Task: estimate the GGA-PBEsol result for Pt2RhZn [Pmm2].
Answer: density of states within about 0.2 eV of the Fermi level 1.256 states/eV per atom, mean Fermi velocity 2.554 10⁵ m/s, shear modulus (Hill average) 76.31 GPa, Young's modulus (Hill average) 206.9 GPa, Drude plasma energy (mean over directions) 4.905 eV and resistivity times mean free path, ρλ (mean over directions) 7.427 10⁻¹⁶ Ω m²

Task: estimate the GGA-PBEsol result for Sc2Ni2Si [Immm].
Answer: formation energy -0.8 eV per atom

Task: estimate the PET-MAD-S 1.6 (machine-learned potential) result for Hf4RhAg [P4/mmm].
Answer: bulk modulus 120 GPa

Task: estimate the r²SCAN result for Hf4GeC2S [P-6m2].
Answer: resistivity from phonons at 300 K (in the basal plane) 34.46 μΩ cm, resistivity from phonons at 300 K (along c) 70.83 μΩ cm, electron-phonon coupling constant λ 0.694 and electrons' mean free path at 300 K 5.059 nm

Q: What does GGA-PBEsol give for La2Sn2S3OCl2 [Pm]?
A: The formation energy is -1.7 eV per atom.

Task: estimate the DD-r2SCANH result for LaHfTaO6 [P42nm].
Answer: calculated band gap 5.7 eV

Task: estimate the HSE result for Sr3As2P [P-62m].
Answer: mean electron effective mass 0.20 electron masses

Q: What does vdW-DF-cx give for GaIn4P2As3 [Imm2] (remark: doubtful: it includes the strain energy of another functional's geometry)?
A: The formation energy is -0.2 eV per atom.

Q: What does vdW-DF-cx give for ordered K2Te0.5Se0.5 [P4/mmm] (on the lattice of Rb4TeSe) (remark: without LO-TO splitting)?
A: The highest zone-center phonon frequency is 137 cm⁻¹.

Task: estimate the HSE result for MgSiF6 [Fm-3m] (remark: without LO-TO splitting).
Answer: highest zone-center phonon frequency 748 cm⁻¹

Task: estimate the r2SCAN+SOC result for HfIrCuAl [F-43m].
Answer: formation energy -0.7 eV per atom

Task: estimate the r²SCAN result for Cs2Ag2Si3C [Pmm2].
Answer: mean electron effective mass 0.47 electron masses

Task: estimate the PET-MAD-S 1.6 (machine-learned potential) result for PbSi3Ge4 [R3m] (-2.25% biaxial strain in the (0001) plane, other dimensions held).
Answer: energy relative to the unstrained cell 12.21 meV/atom and mean in-plane stress, positive in tension -3.839 GPa

Q: What does optB88-vdW give for Ta2TiRh9 [P-3m1]?
A: The calculated band gap is 0.0 eV.

Q: What does r²SCAN give for CaPbCl4 [P4/mmm]?
A: The lowest optical phonon at the zone centre (negative if imaginary) is 34.99 cm⁻¹, the mean electronic relative permittivity is 3.621, the long-wavelength refractive index (mean over directions) is 1.903 and the birefringence (extraordinary less ordinary index) is -0.009.

Q: What does GGA-PBEsol give for Au2ZnSnTe4 [I-4] (on the lattice of Au2ZnGeTe4) (remark: without LO-TO splitting)?
A: The highest zone-center phonon frequency is 194 cm⁻¹.

Task: estimate the rVV10 result for Mg2ZrCu4Ge [P4/mmm].
Answer: volume 16 Å³ per atom

Q: What does PET-OMat-S (machine-learned potential) give for Ta3W5 [Cmmm]?
A: The lowest optical phonon at the zone centre (negative if imaginary) is 132.3 cm⁻¹.

Task: estimate the WC result for MgRhNiIn [F-43m] (remark: without LO-TO splitting).
Answer: highest zone-center phonon frequency 293 cm⁻¹

Task: estimate the GGA-PBEsol result for NbMo2 [Cmmm] (on the lattice of WMo2).
Answer: resistivity at 300 K 4 μΩ cm

Task: estimate the GGA-PBEsol result for MgCd3SeTe3 [R3m] (+3.6% shear strain between [11-20] and [0001]).
Answer: energy relative to the unstrained cell 1.575 meV/atom and shear stress 0.436 GPa

Task: estimate the PET-OMat-S (machine-learned potential) result for Ba2Zn2O2SeTe [P3m1] (remark: without LO-TO splitting).
Answer: highest zone-center phonon frequency 547 cm⁻¹

Task: estimate the r2SCAN+D3(BJ) result for ordered Ga0.875Al0.125S [P3m1] (remark: without LO-TO splitting).
Answer: highest zone-center phonon frequency 466 cm⁻¹

Q: What does GGA-PBEsol give for Pb6CdS7 [I4/mmm]?
A: The elastic constant C13 is 17.00 GPa, the elastic constant C33 is 132.0 GPa, the elastic constant C44 is 13.72 GPa, the Poisson's ratio (Hill average) is 0.289, the longitudinal speed of sound in a polycrystal is 3.529 km/s and the transverse speed of sound in a polycrystal is 1.923 km/s.